Crystal	Symmetry	Case	Method	Result
Y₅GeTe₄(001) surface	I4/m	6.0 Å slab	HSEsol	calculated band gap 0.00 eV
NdP	Fm-3m	La substituting for Nd, 1 in 16	SevenNet-l3i5 (machine-learned potential)	substitution energy E_sub -0.07 eV